First-principles data

Within HSE06 on r2SCAN geometries, a Ga atom (bonded to 4 O; 3.98 Å from the defect) at interstitial H (charge -1; as H on metal; nearest metals Zn at 1.6 Å, Ga at 1.8 Å, Ga at 2.4 Å, Ga at 2.8 Å and Ga at 2.9 Å) in amorphous indium gallium zinc oxide with an atomic ratio of In:Ga:Zn = 1:4:1 (remark: such values missed their lab check; a learned potential made the glass; usually not the lowest form at this charge; includes a lasting rearrangement of the glass) is found to have a ⁷¹Ga quadrupolar coupling constant C_Q of -7.1 MHz. Within r2SCAN meta-GGA, a Ga atom (bonded to 5 O at 1.86 to 1.95 Å) in amorphous In-Ga-Zn oxide (In:Ga:Zn = 2:3:1) (defect-free, quenched sample 8) (remark: such values missed their lab check; a learned potential made the glass) is found to have a ⁷¹Ga quadrupolar coupling constant C_Q of 17.0 MHz and an EFG asymmetry parameter η of 0.27. Within HSE06 on r2SCAN geometries, a Ga atom (bonded to 4 O at 1.82 to 1.88 Å) in non-crystalline Ga-Zn oxide of metal composition Ga:Zn = 1:2 (undefected host, quenched structure no. 5) (remark: such values missed their lab check; a learned potential made the glass) is found to have a ⁷¹Ga quadrupolar coupling constant C_Q of 13.8 MHz. A Ga atom (bonded to 4 O; 2.84 Å from the defect) at interstitial H (charge -1; as H on metal; nearest metals In at 1.7 Å, Ga at 2.7 Å, In at 2.8 Å, Ga at 2.8 Å and Ga at 3.4 Å) in non-crystalline In-Ga oxide of metal composition In:Ga = 1:1 was studied in LAK on r2SCAN geometries (remark: such values missed their lab check; a learned potential made the glass; usually not the lowest form at this charge), where its ⁷¹Ga quadrupolar coupling constant C_Q equals -12.8 MHz. A Ga atom (bonded to 4 O; 3.57 Å from the defect) at an O vacancy holding one H (charge +1; as H on metal; the missing O was bonded to 3 Ga and 1 Zn; nearest metals Ga at 1.7 Å, Ga at 2.1 Å, Ga at 2.3 Å, Zn at 2.8 Å and Ga at 3.5 Å) in non-crystalline Ga-Zn oxide of metal composition Ga:Zn = 5:1 was studied in LAK on r2SCAN geometries (remark: such values missed their lab check; a learned potential made the glass), where its ⁷¹Ga quadrupolar coupling constant C_Q equals -14.0 MHz. A Ga atom (bonded to 4 O; 3.18 Å from the defect) at an O vacancy holding two H (charge +2; as one H on metal and a hydroxyl; the missing O was bonded to 2 Ga and 1 Zn; nearest metals Ga at 1.8 Å, Ga at 1.9 Å, Zn at 3.2 Å, Ga at 3.4 Å and Ga at 3.5 Å) in non-crystalline Ga-Zn oxide of metal composition Ga:Zn = 2:1 was studied in LAK on r2SCAN geometries (remark: such values missed their lab check; a learned potential made the glass), where its ⁷¹Ga quadrupolar coupling constant C_Q equals 23.1 MHz. A Ga atom (bonded to 4 O; 3.87 Å from the defect) at an O vacancy with one H 3.8 Å away (charge -1; as H on metal; the missing O was bonded to 3 Ga; the metals nearest to the vacant site are Ga at 1.4 Å, In at 2.1 Å, Zn at 2.4 Å, Ga at 3.3 Å and Ga at 3.4 Å) in amorphous In-Ga-Zn oxide (In:Ga:Zn = 1:3:2) was studied in HSE06 on r2SCAN geometries (remark: such values missed their lab check; a learned potential made the glass; metals trap two of the electrons, and in HSE06 such forms are almost never as stable as charge +1), where its ⁷¹Ga quadrupolar coupling constant C_Q equals 11.4 MHz. A Ga atom (bonded to 5 O; 3.29 Å from the defect) at an O vacancy (charge 0; the missing O was bonded to 3 Ga; nearest metals Ga at 1.4 Å, Ga at 1.8 Å, Ga at 2.2 Å, Ga at 2.8 Å and Ga at 3.0 Å) in amorphous Ga2O3 was studied in HSE06 on r2SCAN geometries (remark: such values missed their lab check; a learned potential made the glass; the sign means little, as η is near 1), where its ⁷¹Ga quadrupolar coupling constant C_Q equals -10.8 MHz.